Calculated properties

amorphous InGaZnO4, O atom (bonded to 2 In, 1 Ga and 1 Zn; to 2 In and 1 Zn without the defect; 3.41 Å from the defect) at interstitial H (charge +1; as a hydroxyl; nearest metals Ga at 2.3 Å, Zn at 2.6 Å, In at 2.8 Å, In at 2.9 Å and In at 3.0 Å) by r2SCAN (remark: such values missed their lab check; a learned potential made the glass; includes a lasting rearrangement of the glass) → ¹⁷O NMR quadrupolar coupling parameter C_Q 2.30 MHz, ηQ 0.83
4-formula-unit SrTiO3 perovskite supercell with 1 Zr substituted for Ti, P1 film in (110) orientation, strained 0% along both in-plane directions, a ≤ b in the pseudocubic basis by PBEsol (remark: the same calculation in PBEsol on the r2SCAN+rVV10 structure missed its lab check; for one orientation of the dopants) → high-frequency dielectric constant along a 5.56, ion-clamped dielectric constant along b 5.56, high-frequency relative permittivity parallel to the c axis 5.51
a parallel bilayer of WS2 sliding from AbA BcB to AbA CaC stacking, at +1% biaxial strain, sites lettered from the bottom, anions in capitals by r²SCAN+rVV10 (remark: not checked against measurements) → a (fixed at the monolayer value for the given strain) 3.205 angstrom, change in the vacuum-to-vacuum electric potential difference, top minus bottom 112.4 mV, switchable 2D sheet polarization (half the size of the change in dipole per area normal to the plane) 0.497 pC/m, interlayer binding energy per unit area 21.26 meV Å⁻², E_barrier for interlayer sliding 14.36 meV per unit cell, lateral sliding barrier divided by the in-plane cell area 1.614 meV Å⁻²
RuTaSi (No. 46), r2SCAN-relaxed structure, c < a < b by LAK + Boltzmann transport with a constant mean free path (remark: the same calculation in r2SCAN missed its lab check; so anisotropic that a polycrystal's value can lie far from the mean) → apparent carrier concentration from the magnitude of the mean Hall coefficient at 295 K 0.711 ×10²² cm⁻³, ratio of Hall mobility to mean free path (in nm) at 295 K 3.33 cm2/V·s
Ce-doped polar orthorhombic (Pca2_1) ZrO2 with Ce on 12.5% of cation sites, the dopants filling adjacent cation planes normal to the polar phase's c axis in turn, relaxed lattice, Zr28Ce4O64 simulation cell by r2SCAN → a lattice parameter 5.322 angstrom, b 5.128 angstrom, c lattice parameter 5.152 angstrom
adsorbed SiF(CH3)2 on Ru(0001) by optB88-vdW//rev-vdW-DF2 (remark: the same calculation in rev-vdW-DF2 missed its lab check) → ΔEf [CH4(g)/SiH4(g)/HF(g)/H2(g) reference] -2.01 eV
near-interfacial V_O defect with one N atom added, a-Al2O3 on a-InGaZnO4, 1.5 Å from interface 1 on the amorphous InGaZnO4 side by HSE06 (remark: one site in one model) → M_tot (spin) for charge state +3 2 Bohr magnetons, shortest interatomic distance from the N atom to a bonded neighbour, O, charge state +3 1.235 angstrom, intrinsic atomic orbital (IAO) partial charge of N in charge state +3 -0.08 e, peak single-atom spin from Hirshfeld population analysis, on N, in the +3 charge state 1.06 Bohr magnetons
lacunar spinel Ta4GaSe8, r2SCAN-relaxed structure by LAK → areal ballistic conductance for transport normal to the (001) plane 0.165 ×10¹⁵ S/m², areal ballistic conductance for transport normal to the (110) plane 0.156 ×10¹⁵ S/m², areal ballistic conductance for transport normal to the (111) plane 0.151 ×10¹⁵ S/m²
InMe3 adsorbed on hydroxylated monoclinic HfO2(-111), with 2.3 terminal OH, 2.3 bridging OH and 2.3 H2O per nm², molecular adsorption, coverage 0.76 nm⁻² by rev-vdW-DF2//r²SCAN+rVV10 (remark: not checked against measurements; a bond of the surface opens) → ΔE_ads (negative means binding) -0.77 eV
gas-phase reaction [Sc(NH2)3]2 → 2 Sc(NH2)3 by a collision-limit estimate on PBE0-D3(BJ) (remark: not checked against measurements) → upper limit of log10 k∞ (k∞ in s⁻¹) at 200 °C -9.7, upper limit of log10 k∞ (k∞ in s⁻¹) at 300 °C -4.8, upper limit of log10 k∞ (k∞ in s⁻¹) at 400 °C -1.4
self-trapped holes (a peroxide at charge +2) in amorphous In-Zn oxide (In:Zn = 1:5), on atoms within a few Å of an O site at the top of the valence band, originally bonded to Zn at 1.88 Å, Zn at 2.01 Å, Zn at 2.06 Å, Zn at 2.09 Å, Fermi level at the conduction band minimum, against the perfect film by HISS (remark: a learned potential made the glass; not checked against measurements, and a related check on crystals missed; a single hole may be bound too weakly; one site in one model) → formation energy in charge state +1 2.11 eV
gas-phase electron–RuF3(NH2) collision process yielding the RuF2(NH2)⁺ fragment ion, a neutral F atom and 2 free electrons by PBE0-D3(BJ)//ωB97X-D3(BJ) (remark: not checked against measurements; a ground state's spin is unsure) → thermochemical onset at 0 K 12.30 eV
Zr(GeH3)Cl3⁻(g) → ZrCl3(g) + GeH3⁻(g) by ωB97M-V//ωB97X-D3(BJ) (remark: not checked against measurements) → D(0 K) 2.56 eV
surface reaction BHCl_ads → BCl_ads + H_ads on single-crystal Rh(211) by harmonic transition-state theory on RPBE//rev-vdW-DF2 → base-10 logarithm of the per-site reverse rate constant in s⁻¹ at 300 °C and unit coverages 8.0
single rhodium adatom on a bare MgO(100) surface by HSE06+D3(BJ)//r²SCAN+rVV10 (remark: the same calculation in r2SCAN+rVV10 missed its lab check on metal adatoms) → Eb of the adatom relative to the free atom (negative = bound) -1.468 eV
amorphous phase of In-Ga-Zn-O with 1:3:2 cation stoichiometry, O atom (bonded to 2 In, 1 Ga and 1 Zn at 1.94 to 2.37 Å), melt-quench model no. 4, without defects by r²SCAN with semicore states (remark: such values missed their lab check; a learned potential made the glass) → ¹⁷O NMR quadrupolar coupling parameter C_Q 4.62 MHz
Cu (No. 225), (557)-oriented surface, vicinal to (111), no surface reconstruction by LDA on rescaled PBEsol geometries (remark: not checked against measurements) → surface energy 1.92 J m⁻² [lab value: Cu (fcc, Fm-3m): mean surface energy 1.7 J/m²]
surface reaction CH3NC_ads → CH2NC_ads + H_ads on single-crystal W(110) by rev-vdW-DF2 (remark: not checked against measurements) → energy of reaction with all species adsorbed separately 0.00 eV
dissociative electron attachment to gas-phase CF3OH producing CF3⁻ and OH, parent molecule: trifluoromethanol by ωB97M-V//ωB97X-D3(BJ) (remark: not checked against measurements) → thermochemical onset at 0 K 3.07 eV
gaseous InH2(NEtMe), name: (ethylmethylamido)dihydridoindium by binary-encounter-Bethe (BEB) theory on Hartree-Fock orbitals with an ωB97M-V threshold (remark: not checked against measurements) → k_ion (Maxwellian electrons, kBT = 2 eV) 6.2e-16 m³/s, k_ion (Maxwellian electrons, kBT = 3 eV) 3.9e-15 m³/s, k_ion (Maxwellian electrons, kBT = 5 eV) 2.2e-14 m³/s, k_ion (Maxwellian electrons, kBT = 10 eV) 1.1e-13 m³/s
calcium-doped ZrO2 in the polar Pca2_1 phase, Ca on 6.25% of cation sites with compensating V_O on 3.12% of O sites, no applied stress, random alloy modelled by one Zr30Ca2O62 SQS, single-domain, axis convention: 1 the longest axis, 3 parallel to P on the fluorite-referenced branch by r²SCAN+rVV10 (remark: the polar phase is strongly distorted) → electronic (clamped-ion) part of the piezoelectric coefficient e33 0.43 C/m², internal-strain term of e33 -0.11 C/m², clamped-ion elastic stiffness constant c33 440 GPa
La dopant on the Hf site at the 180° (010) domain wall in orthorhombic Pca2_1 HfO2, defect of charge -1 at (0, 0, 0) in paraelectric parent coordinates, one per 53 Å² of wall, tetragonal pattern unreversed, polar layers unshifted, oxygen staying within its cation tetrahedron as the wall advances by LDA on r²SCAN+rVV10 geometries (remark: not checked against measurements; uncorrected for its images' field, which can attract the wall) → overall migration barrier of the domain wall past the defect in the easier direction 0.481 eV, ΔE_barrier for the DW to pass the defect, overall, harder direction 0.719 eV
Al(CH3CH(CH2)CH3)Cp adsorbed on Al/Sc-terminated Al3Sc(111) by rev-vdW-DF2 (remark: this method missed its lab check) → formation energy referenced to solid Al and gas-phase CH4 and H2 7.11 eV
gas-phase dissociative ionization e⁻ + TaEtCl3 → TaEtCl2 + Cl⁺ + 2 e⁻ by B2GP-PLYP-D3(BJ)//ωB97X-D3(BJ) (remark: not checked against measurements; a ground state's spin is unsure) → thermochemical onset at 0 K 17.62 eV